Compound & Space group & Method & Volume [Å³/atom] \\
\hline
Au$_{2}$Si$_{2}$Y & No. 129 & r²SCAN & 18.6 \\
HPPaRu & No. 129 & r²SCAN & 13.7 \\
C24H40N2Si2 & P-1 & r²SCAN+rVV10 & 8.9 \\
K3NaFe2O8 & P-3m1 & r²SCAN+U & 15.4 \\
KNiUS3 & Cmcm & r²SCAN & 23.1 \\
In$_{3}$ZnZr$_{12}$ & No. 123 & r²SCAN & 21.8 \\
InS$_{8}$Ta$_{4}$ & No. 194 & r²SCAN & 23.7 \\
O$_{6}$PaV$_{3}$ & No. 146 & r²SCAN+U & 11.7 \\
BaCaMn2O5 & P4/mmm & r²SCAN+U & 12.5 \\
Cs2KI3 & P-3m1 & r²SCAN+rVV10 & 51.6 \\
Pb3Ga3Ge2SbO14 & P321 & r²SCAN & 13.8 \\
Ge$_{2}$Pt$_{2}$Sn & No. 12 & r²SCAN & 19.0 \\
MgZr2 & Cmcm & r²SCAN & 23.1 \\
MnNbRhTi & No. 99 & r²SCAN & 15.3 \\
Fe$_{4}$HfSi$_{2}$ & No. 58 & r²SCAN & 13.0 \\
Ga$_{2}$MgSc$_{3}$ & No. 164 & r²SCAN & 19.7 \\
Cr$_{3}$Hf$_{2}$Si & No. 194 & r²SCAN & 15.0 \\
GaNi$_{6}$Zr & No. 123 & r²SCAN & 11.9 \\
In$_{5}$RhSc$_{6}$ & No. 65 & r²SCAN & 21.3 \\
PaTe2Br2 & C2/m & r²SCAN+rVV10 & 32.6 \\
LiRbSnTe$_{2}$ & No. 12 & r²SCAN+rVV10 & 34.1 \\
weberite-type Ho$_{3}$O$_{7}$Ta & - & r²SCAN & 13.1 \\
MnTiV2O6 & P1 & r²SCAN+U & 10.5 \\
C18H17N3 & P-1 & r²SCAN+rVV10 & 9.3 \\